CH3CCHCCH3* → CH3CCHCCH2* + H* step on the (101) face of Al/Cu-terminated θ-CuAl2
functional: harmonic transition-state theory on r2SCAN+rVV10//rev-vdW-DF2
remark: the same calculation in rev-vdW-DF2 missed its lab check on barriers; the surface itself rearranges
log10 of the forward rate constant in s⁻¹ (200 °C): 5.1
log10 of the forward rate constant in s⁻¹ (300 °C): 6.5
log10 of the forward rate constant in s⁻¹ (400 °C): 7.5

gaseous thiophene
functional: G0W0@ωB97X-D3(BJ)//ωB97X-D3(BJ)
binding energy of occupied level 7 (counted from the highest, with levels of like energy grouped): 14.4 eV
binding energy of occupied level 8 (counted from the highest, with levels of like energy grouped): 17.3 eV
binding energy of occupied level 9 (counted from the highest, with levels of like energy grouped): 18.5 eV

CH3CH2OH(ad) → CH3CHOH(ad) + H(ad) on Mo(110) with toluene precoverage 1.1 nm⁻², 1.75 nm² cell
functional: harmonic transition-state theory on rev-vdW-DF2
remark: this method missed its lab check on clean surfaces' barriers; any barrier to entering the layer is left out
log10 of the reaction probability per collision from the gas (300 °C, if the layer doesn't block it): -1.9

Ta2N in P-31m, C trapped at a vacancy of Ta, C next to 5 Ta, host N displaced off the lattice sites, including the vacancy's formation, C taken from CH4 with release of H2, removed Ta referred to the pure element
functional: RPBE on rescaled r2SCAN geometries
remark: not checked against measurements
solution energy (without zero-point energy): 3.23 eV
solution energy (with zero-point energy from r2SCAN): 2.70 eV

SnO2 (rutile, P4₂/mnm, clean (110) surface), ligand transfer O* + SiF4 → O-SiF3* + F*, which hands F to a top Sn atom (originally bonded to 5 O), 1.29 nm² cell
functional: rev-vdW-DF2//r2SCAN+rVV10
remark: not checked against measurements; sensitive to the slab's thickness
adsorption energy before reaction (negative if bound): -0.60 eV
reaction energy (from the separated reactants to the product): -1.46 eV
reaction energy (from the separated reactants to the product, at the best site found): -1.45 eV

4H-SiC in P63mc, Cl on C's site next to interstitial O, 4H polytype, charge 0, Cs symmetry, local vibrational mode: the only one found about its light atoms
functional: r2SCAN
harmonic wavenumber: 1049 cm-1
harmonic wavenumber (¹⁸O in place of ¹⁶O at the defect's O): 1026 cm-1

OH⁻-mediated Al–As bond scission in the AlAs model cluster AlCl2(H2O)-AsH2 in water, 3 further explicit waters, etchant at 1 mol/L, hydrolysis
functional: PBE0-D3(BJ)/SMD//B3LYP-D4
remark: this method missed its lab check; includes the metal's uptake of water; the metal may hold too few waters
Gibbs energy of the reactant complex relative to the separated reactants (25 °C): -77.2 kJ/mol
Gibbs energy of the first transition state relative to the separated reactants (Al-As breaks, 25 °C): -34.1 kJ/mol
Gibbs energy of the intermediate relative to the separated reactants (with the bond broken and no new group other than water on the metal, 25 °C): -64.1 kJ/mol
Gibbs energy of the product complex relative to the separated reactants (25 °C): -136.5 kJ/mol

RuCl2(CO)3 adsorbed on the Ru(0001) surface precovered with 15.7 × 10^14 Zn atoms/cm², 1.02 nm² cell
functional: rev-vdW-DF2
remark: it may split as it lands
net Bader charge on the adsorbate: -0.76 e
work function change on adsorption: 0.14 eV
highest harmonic wavenumber of the adsorbate: 2053 cm-1

clean Ge(100)-p(2×2) (buckled dimers) + 6.3 HCl/nm², recoil ejection of Cl from the surface, kick along the outward normal to the Cl atom, which has 1 Cl-Ge bond to the surface and is outermost, 1.28 nm² cell at 0 K, one trajectory after a recoil of 4.796 eV
functional: r2SCAN molecular dynamics
gain in potential energy (at 10.31 fs): 0.81 eV
gain in potential energy (at 22.77 fs): 1.90 eV
gain in potential energy (at 38.17 fs): 2.69 eV
gain in potential energy (at 55.77 fs): 3.16 eV
gain in potential energy (at 77.77 fs): 3.53 eV
gain in potential energy (at 106.37 fs): 3.80 eV

Mo(CO)6* → Mo(CO)5* + CO* on tetragonal MoSi2(112) (Si-terminated) with 4.8 H/nm² preadsorbed, 1.65 nm² cell
functional: harmonic transition-state theory on r2SCAN+rVV10//rev-vdW-DF2
remark: the same calculation in rev-vdW-DF2 missed its lab check on clean surfaces' barriers; any barrier to entering the layer is left out; may be too fast, as any rise to the separated fragments isn't counted
log10 of the reaction probability per collision from the gas (300 °C, if the layer doesn't block it): -7.7

the reaction Co(iPr-dad)2* → Co(CH3CH(CH3)NCHCNCH(CH3)CH3)(iPr-dad)* + H* on Co/Si-terminated CoSi(100) precovered with 20.5 Co per nm², 1.56 nm² cell, iPr-dad: 1,4-diisopropyl-1,4-diazabutadiene
functional: r2SCAN+rVV10//rev-vdW-DF2
remark: the same calculation in rev-vdW-DF2 missed its lab check on clean surfaces' barriers; the energy of spin polarization is rev-vdW-DF2's; the surface itself rearranges; DFT didn't follow the whole path; the slab's lower magnetic state isn't used; may be off by tenths of an eV, from the treatment of spin
activation barrier from the adsorbed reactant: 0.41 eV

single Au atom adsorbed on monolayer 1T-SnS2, unreacted with the surface
functional: rev-vdW-DF2
remark: the same calculation in r2SCAN+rVV10 missed its lab check; rests on an intact structure that is metastable against reacting with the surface
binding energy against the free atom (positive if bound): 1.59 eV

N transfer from adsorbed HfNI3 to the Hf/N-terminated HfN(100) surface to give HfI3* and N*
functional: harmonic transition-state theory on RPBE//rev-vdW-DF2
remark: further bonds break past the saddle
log10 of the forward rate constant in s⁻¹ (200 °C): -22.9
log10 of the forward rate constant in s⁻¹ (300 °C): -16.7
log10 of the forward rate constant in s⁻¹ (400 °C): -12.3
log10 of the backward rate constant in s⁻¹ (300 °C, per site at unit coverages): 7.3

amorphous In-Ga-Zn oxide (In:Ga:Zn = 2:3:1), Zn atom (bonded to 4 O; to 5 O without the defect; 3.60 Å from the defect) at interstitial H (charge -1; as a hydroxyl; nearest metals Ga at 2.3 Å, Ga at 2.4 Å, In at 2.7 Å, In at 2.8 Å and In at 3.0 Å)
functional: LAK on r2SCAN geometries
remark: such values missed their lab check; a learned potential made the glass; metals trap two of the electrons, and in HSE06 such forms are almost never as stable as charge +1; includes a lasting rearrangement of the glass
quadrupole coupling C_Q of ⁶⁷Zn: 18.7 MHz

a-InZnO (In:Zn = 1:2), Zn atom (with a share of the trapped electrons; neighbours O at 1.95, 1.96 and 2.01 Å; nearest metal In at 2.65 Å; 2.09 Å from the defect) at an O vacancy (charge 0; the missing O was bonded to 2 In and 2 Zn; nearest metals In at 1.7 Å, Zn at 2.1 Å, Zn at 2.4 Å, In at 2.6 Å and Zn at 3.2 Å)
functional: r2SCAN ΔSCF
remark: not checked against measurements; a learned potential made the glass; it may ionize in a larger cell
core-level Zn 2p binding-energy shift (relative to its element's mean in the defect-free film): -0.17 eV

α-Al2O3 in R-3c, C on Al's site next to Zn on Al's site, charge +1, spin 1/2, about C1 symmetry, nucleus: Al with 6 O at 1.86 to 1.96 Å, 1.91 Å from the atom with the most spin
functional: HSE06
quadrupole coupling eQVzz/h of ²⁷Al: 1.86 MHz
field-gradient asymmetry η: 0.72
net spin on the atom (in its Voronoi cell): -0.006 electrons
net s spin on the atom (in its PAW sphere): -0.002 electrons
net p spin on the atom (in its PAW sphere): -0.004 electrons
net d spin on the atom (in its PAW sphere): -0.002 electrons

clean (10-10) surface of wurtzite ZnO, surface Zn atom (bonded to 3 O, and to F of the adsorbate; level with the adsorbate-free surface's top heavy atom; Zn-O 1.93 to 2.08 Å, Zn-adsorbate F 1.94 Å) beside reacted HF (split into F (on Zn) and H (on O)), coverage 0.75 per nm²
functional: HSE06 ΔSCF on r2SCAN+rVV10 geometries
remark: its lab check passed, but had no case like this; other products may be lower
core-level Zn 2p3/2 binding-energy shift (relative to the substrate's own line): 0.84 eV

Al3Ni2 in P-3m1, no. 164, Pd diffusing by the vacancy mechanism, on Ni's site, paired with a vacancy of Ni, rich limits set by the pure elements or spontaneous vacancies, ignoring other compounds
functional: r2SCAN
remark: this method missed its lab check; the whole cell distorts, so it may depend on the cell's size; diffusion in real samples may be far faster
activation energy of diffusion with equilibrium vacancies (Ni-rich): 4.69 eV
activation energy of diffusion with equilibrium vacancies (Al-rich): 3.10 eV

cerium-doped anatase TiO2 (I41/amd), 6.25% Ti-site substitution, 1.8×10²¹ cm⁻³, periodic array of neutral dopants, at the undoped r2SCAN lattice, no spin-orbit coupling
functional: HSE06 on r2SCAN geometries
remark: not checked against measurements
shift of the valence band edge on doping (aligned at the host's cores): -0.042 eV
spectral weight kept by the valence band edge: 92 %
share of the valence band edge on Ce: 2.5 %
shift of the conduction band edge on doping (aligned at the host's cores): 0.022 eV
spectral weight kept by the conduction band edge: 86 %
share of the conduction band edge on Ce: 0.3 %

Pt on Si's site with added H near the interface of SiO2 on Si(001), 3.6 Å into the Si from interface 1
functional: HSE06
remark: one site in one model; not checked against measurements
binding energy (positive if bound) relative to a free H atom (charge +1 before and after): 2.53 eV
binding energy (positive if bound) relative to a free H atom (charge 0 before and after): 2.25 eV
binding energy (positive if bound) relative to a free H atom (charge -1 before and after): 2.53 eV
binding energy (positive if bound) relative to a free H atom (charge -2 before and after): 2.40 eV
binding energy (positive if bound) relative to a free H atom (Fermi level at the VBM of Si): 2.47 eV
binding energy (positive if bound) relative to a free H atom (Fermi level at mid-gap of Si): 2.27 eV

Ni-doped Σ17(410)[001] symmetric tilt grain boundary in fcc Cu, one solute atom per 0.79 nm²
functional: PBEsol
remark: only its sign in r2SCAN was checked against measurements
Rice-Wang change in the work of separation per solute atom (negative if embrittling) (solute at its most stable site on either fracture surface): 0.00 eV

hexagonal lanthanum(III) oxide in P-3m1, no. 164, O_{i}–Si_{La}, charge +2, spin 1/2, about Cs symmetry, nucleus: O with 1 O at 1.32 Å and 5 La at 2.58 to 3.20 Å, 1.32 Å from the atom with the most spin
functional: HSE06
isotropic ¹⁷O hyperfine coupling a: -32.6 MHz
axial ¹⁷O hyperfine coupling b (A∥ = a + 2b): -64.1 MHz
quadrupole coupling eQVzz/h of ¹⁷O: -14.2 MHz
field-gradient asymmetry η: 0.87
net spin on the atom (in its Voronoi cell): 0.353 electrons
net s spin on the atom (in its PAW sphere): 0.006 electrons

a-InGaO (In:Ga = 1:1), O atom (bonded to 3 In; to 4 In without the defect; 2.40 Å from the defect) at an O vacancy holding one H (charge +1; as H on metal; the missing O was bonded to 3 In and 1 Ga; nearest metals In at 2.5 Å, In at 2.5 Å, In at 2.7 Å, Ga at 2.7 Å and In at 3.0 Å)
functional: HSE06 on r2SCAN geometries
remark: such values missed their lab check; a learned potential made the glass; includes a lasting rearrangement of the glass
quadrupole coupling C_Q of ¹⁷O: 4.81 MHz

diamond (carbon), S_{C}–S_{C}, charge -1, spin 1/2, about Cs symmetry, nucleus: S with 6 C at 1.66 to 2.10 Å and 1 S at 2.35 Å, part of the defect and with the most spin
functional: HSE06
quadrupole coupling eQVzz/h of ³³S: 32.1 MHz
field-gradient asymmetry η: 0.35
net spin on the atom (in its Voronoi cell): 0.284 electrons
net s spin on the atom (in its PAW sphere): 0.047 electrons
net p spin on the atom (in its PAW sphere): 0.137 electrons
net d spin on the atom (in its PAW sphere): 0.064 electrons